Calculated properties

r2SCAN+D4 gives trigonal TaSi<sub>2</sub>P<sub>4</sub> (0001) (space group P-3m1) a surface energy of 0.15 J/m².
r2SCAN+rVV10 predicts that orthorhombic W<sub>2</sub>Re<sub>4</sub>B<sub>3</sub> (110) (space group Ima2) has a surface energy of 3.85 J/m².
DFT (r2SCAN) predicts that the (21-30) surface of TiAl5 (space group P6322) has a surface energy of 1.25 J/m².
r2SCAN+rVV10 predicts that the (11-20) surface of Zn5Te4Se (space group P3m1) has a surface energy of 0.38 J/m².
DFT (r2SCAN) gives rhombohedral CuBS<sub>2</sub> (0001) (space group R3c) a surface energy of 0.07 J/m².
DFT (r2SCAN) gives orthorhombic LaMg<sub>7</sub>Al<sub>5</sub> (013) (space group Imm2) a surface energy of 0.84 J/m².
DFT (r2SCAN) gives hexagonal LiLuMo<sub>3</sub>O<sub>8</sub> (10-11) (space group P6<sub>3</sub>mc) (remark: may be polar) a surface energy of 1.79 J/m².
DFT (r2SCAN) gives cubic Hf<sub>2</sub>GeN<sub>4</sub> (210) (space group Fd-3m) a surface energy of 1.67 J/m².